With HSE06 hybrid DFT, we obtain for oxygen vacancy near the a-SiO$_2$/a-InGaZnO$_4$ interface (model 2) (5.5 Å into the amorphous InGaZnO4 from interface 2, at a site bonded to 3 Ga + 1 In) (remark: one site in one model) a net spin moment (charge state +1) of 1 μB, a shortest distance across the vacancy, Ga-In (charge state +1) of 3.38 Å and a largest Hirshfeld spin of one atom, on In (charge state +1) of 0.38 μB.
Calculations on Ni on Hf's site in monoclinic HfO2 (P21/c) (charge +2, spin 1, about C1 symmetry, nucleus: Hf with 7 O at 2.02 to 2.33 Å, 2.33 Å from the atom with the most spin) with HSE06 hybrid DFT (remark: hardly checked against measurements for such a metal; a lower, rearranged state exists; the isotropic part lacks core polarization) yield an isotropic ¹⁷⁷Hf hyperfine coupling a of -13.9 MHz and an axial ¹⁷⁷Hf hyperfine coupling b (A∥ = a + 2b) of 0.48 MHz.
With LAK + Landauer transport, we obtain for the Σ43 (556)[1-10] symmetric tilt grain boundary in bcc W (remark: the same calculation in r2SCAN missed its lab check) a specific resistance of 1.57 fΩ m², a mean electron reflection probability of 53.7 % and a Landauer conductance per area of 0.3408 ×10¹⁵ S/m².
Calculations on a substrate-free film with 2 layers of cations cut parallel to (001) from a theta-phase Al$_2$O$_3$ crystal (C2/m) (indexed on a 11.8 × 2.9 × 5.6 Å cell, bare) with r2SCAN+rVV10 (remark: not checked against measurements; the film left that phase as it relaxed, and what it became depends on the search) yield a spacing between cation layers 1 and 2 (counted from the surface, mean of both faces) of 2.837 Å.
Calculations on the gas-phase reaction e + Al(O$_2$CH)$_3$ → Al(O$_2$CH)$_2$⁻ + O$_2$CH (dissociative attachment, rearranged anion) with CCSD(T)//ωB97X-D3(BJ) (remark: not checked against measurements) yield a thermochemical threshold energy at 0 K of 4.57 eV.
With detailed balance with unit sticking on rev-vdW-DF2, we obtain for adsorbed BH$_2$OC(CF$_3$)(CHC(CF$_3$)(O)) on Rh(211) (remark: this method missed its lab check on binding energies) a log10 of the desorption rate constant in s⁻¹ (200 °C) of -13.3, a log10 of the desorption rate constant in s⁻¹ (300 °C) of -7.7 and a log10 of the desorption rate constant in s⁻¹ (400 °C) of -3.9.
With r2SCAN+rVV10, we obtain for the reaction GeH4(g) + Cl* → H* + GeH3Cl(g) (exchange with a surface group; the two bonds swap partners) at a surface Si atom on Cl-covered Si(001)-2×1 (2.36 nm² cell) a H-Si distance at the transition state (a bond that the reaction forms) of 1.58 Å, a Ge-Cl distance at the transition state (a bond that the reaction forms) of 2.60 Å, a H-Ge distance at the transition state (a bond that the reaction breaks) of 1.85 Å, a Si-Cl distance at the transition state (a bond that the reaction breaks) of 2.46 Å and a lower bound on the transition state's imaginary frequency of 296 cm-1.
With r2SCAN+rVV10, we obtain for isolated Mo atom on a suspended pristine 1H-WS$_2$ monolayer (where it lands, in a periodic sheet of 81 atoms) a highest filled level relative to the vacuum (on the atom's side) of -4.36 eV and a lowest empty level relative to the vacuum (on the atom's side) of -3.96 eV.
With r2SCAN meta-GGA, we obtain for a self-supporting film (orientation (100), thickness 1.7 nm) of copper dialuminide (CuAl$_2$) (No. 140) (17 atomic layers, both faces Al-terminated and cut 1.09 Å above the next Al layer, 300 K, current along [001], by projection on atomic spheres) a share of the ballistic conductance (layer 1 from the top, Al) of 3.9 %, a share of the ballistic conductance (layer 2 from the top, Al) of 4.4 %, a share of the ballistic conductance (layer 3 from the top, Cu) of 10.1 %, a share of the ballistic conductance (layer 4 from the top, Al) of 3.4 %, a share of the ballistic conductance (layer 5 from the top, Al) of 4.2 % and a share of the ballistic conductance (layer 6 from the top, Cu) of 10.1 %.
With RPBE on r2SCAN geometries, we obtain for the Ni interstitial in tantalum carbide (TaC) (No. 225) (remark: not checked against measurements) a solution energy (against bulk Ni) of 4.67 eV.
Calculations on substitutional Ge on the Mg site in magnesium oxide (MgO) (neutral, 1e20 defects/cm³) with HSE06 (partly with r2SCAN force constants) + T-matrix and Boltzmann transport (remark: the same calculation in r2SCAN missed its lab check) yield a reduction of the lattice thermal conductivity at 300 K of 23 % and an added thermal resistivity at 300 K of 5.6 m K/kW.
Calculations on thermal ALD of molybdenum films on Mo(110) from Mo(CO)6, with CH3CH2OH as the second reactant (doses: 10 Pa for 2 s then 100 Pa for 10 s, with 5 s purges) with a mean-field microkinetic model on optB88-vdW//rev-vdW-DF2 (worse than guessing on published processes) (remark: this model missed its lab check; the model has no sink for the precursor's carbon, so any that stays limits growth; saturation is unsure, as dense layers rebuild the surface; no growth of Mo, with solid C favoured; that may be false, as this functional puts deposition too far uphill; not yet steady) yield a net Mo growth per cycle (100 °C) of 0.0056 atoms/nm².
Calculations on the dissociative attachment process e + NbS$_2$ → S⁻ + NbS in the gas phase with PBE0-D3(BJ)//ωB97X-D3(BJ) (remark: not checked against measurements) yield a thermochemical threshold energy at 0 K of 2.80 eV.
With rev-vdW-DF2, we obtain for the band of the bend of NH bonded to two Si (mixed with the antisymmetric Si-N stretch of NH bonded to two Si; the higher in wavenumber of 2 such; one mode per cell) at the reacting site after the step N-H* + MoF6 → N-MoF5* + HF on β-Si3N4(0001) with 6.0 NH2 and 6.0 NH per nm² (1.5 nm² cell) (remark: not checked against measurements; the product may have lower forms) an infrared intensity (per cell, field normal to the surface) of 16 km/mol.
With r2SCAN ΔSCF on r2SCAN+rVV10 geometries, we obtain for a Ru atom (in C10H9Ru; bonded to 10 C) of the adsorbed product of the step RuCp2 → C10H9Ru* + H* (RuCp2 dissociates at a C-H bond of a ring) on Ir(111) slab with a p(2×2) array of O adatoms in threefold fcc positions (¼ monolayer) (coverage 0.98 per nm²) (remark: not checked against measurements; the product may have lower forms; less sure for a transition metal in a compound) a core-level Ru 3d5/2 binding-energy shift (relative to Ru bonded to 10 C in gaseous RuCp2, after adding the adsorbate-free surface's work function) of -0.18 eV, an initial-state part of the Ru 3d5/2 shift (relative to Ru bonded to 10 C in gaseous RuCp2, after adding the adsorbate-free surface's work function) of 2.14 eV and a final-state (screening) part of the Ru 3d5/2 shift (relative to Ru bonded to 10 C in gaseous RuCp2, after adding the adsorbate-free surface's work function) of -2.32 eV.
With LC-ωPBE-D3(BJ)/SMD//B3LYP-D4, we obtain for the aqueous oxidation of the Si-H bond of Si(BH3⁻)(SiH3)(OH)-H (a cluster model of silicon with boron) by peracetic acid (3 further explicit waters, etchant at 1 mol/L, one-step oxidation) (remark: this method missed its lab check) a Gibbs energy of the reactant complex relative to the separated reactants (25 °C) of 20.0 kJ/mol, a Gibbs energy of the transition state relative to the separated reactants (Si-O forms, H-O forms, Si-H breaks and O-O breaks, 25 °C) of 125.8 kJ/mol and a Gibbs energy of the product complex relative to the separated reactants (25 °C) of -427.6 kJ/mol.
Calculations on substitutional Pd on the Cu site in cuprite cuprous oxide with r2SCAN with HSE06 band edges yield a highest stable charge of 1 e and a lowest stable charge of -1 e.
With HSE06 on r2SCAN geometries, we obtain for an H atom (neighbours Zn at 1.61 Å (which has 3 O), In at 2.02 Å (4 O); nearest O at 2.59 and 2.65 Å) at an O vacancy holding one H (charge -1; as H on metal; the missing O was bonded to 2 In, 1 Ga and 1 Zn; nearest metals In at 1.3 Å, In at 2.1 Å, Ga at 2.3 Å, Zn at 2.7 Å and Ga at 3.4 Å) in amorphous InGaZnO$_4$ cooled from the melt at 3 K/ps (remark: such values missed their lab check, which had only other elements; a learned potential made the glass; metals trap two of the electrons, and in HSE06 such forms are almost never as stable as charge +1) a quadrupole coupling C_Q of ²H of 0.064 MHz and a field-gradient asymmetry η of 0.25.
With r2SCAN meta-GGA, we obtain for an O atom (bonded to 3 In at 2.02 to 2.09 Å) in amorphous phase of In-Ga-Zn-O with 10:1:1 cation stoichiometry (defect-free, quenched sample 4) (remark: such values missed their lab check; a learned potential made the glass) a quadrupole coupling C_Q of ¹⁷O of 4.84 MHz and a field-gradient asymmetry η of 0.30.
With PBE0-D3(BJ), we obtain for the gas-phase reaction HN(CH3)2 → CH3NCH2 + H2 (remark: not checked against measurements) a reaction enthalpy at 298 K of 115.2 kJ/mol and a reaction entropy at 298 K and 1 bar of 119 J/(mol K).
Calculations on copper (Cu) (No. 225) (under a constant hydrostatic pressure of 4 GPa, in tension along [100], other stresses relaxed, stress and strain counted from the hydrostatic state) with r2SCAN meta-GGA (remark: not checked against measurements; approximate; only a few wavevectors were tested) yield a true stress at the first instability (an elastic one) of 10.4 GPa and an engineering tensile strain at the first instability of 9.1 %.
With r2SCAN-D4//ωB97X-D3(BJ), we obtain for the gas-phase ion-pair formation e⁻ + MoF5(NH2) → MoF4(NH2)⁺ + F⁻ + e⁻ (remark: not checked against measurements) a thermochemical threshold energy at 0 K of 9.45 eV.
Calculations on a Ru atom (bonded to 7 C, and to 3 Ru of the surface) of intact adsorbed tricarbonyl(2,3-dimethylbutadiene)ruthenium on clean (0001) surface of ruthenium (coverage 0.99 per nm²) with PBEsol ΔSCF on r2SCAN+rVV10 geometries (remark: not checked against measurements; at best metastable, as a reacted form is lower; less sure for a transition metal in a compound) yield a core-level Ru 3d5/2 binding-energy shift (relative to Ru bonded to 7 C in gaseous Ru(dmbd)(CO)3, after adding the adsorbate-free surface's work function) of -1.54 eV.
With ωB97X-D3(BJ), we obtain for gaseous SiMe2(OMe)2⁺ (doublet, cation of: dimethoxydimethylsilane) a highest Hirshfeld spin population on one methyl ligand of 0.62 and a Hirshfeld spin population on each methoxo ligand of 0.1.